First-principles data

DFT-LDA gives trigonal SnGe2SeTe2(11-20) surface (P3m1) (8.3 Å film) an ionization energy of 4.85 eV.
r²SCAN gives a 2D sheet of monoclinic PtP2SnSe6 (C2) (2 layers) an ionization energy of 5.56 eV.
GGA-PBEsol predicts that a sheet of CdSbO3 has an ionization energy of 6.16 eV.
PBE+D3(BJ) predicts that cristobalite-like BAsO4(100) surface (4.6 Å film) has an ionization energy of 6.40 eV.
HSE06@PBE gives the (100) surface of GaAlN2 (Pmn21) (6.3 Å film) an ionization energy of 6.75 eV.
GGA-PBE predicts that orthorhombic BiSI(010) surface (Pnma) (6.2 Å film) has an ionization energy of 5.59 eV. Measurements on BiSI (Pnma) find an ionisation energy of 6.1 eV (approximate, BiOI contamination on sample surface).
GGA-PBEsol predicts that a (10-10)-cut slab of Sc2GaN3 (about 8 Å thick ({211} on the underlying cubic axes), with Bi for the outermost Sc) has an ionization energy of 4.20 eV.
GGA-PBE predicts that zinc-blende AlP(110) surface (7.8 Å film) has an ionization energy of 5.78 eV.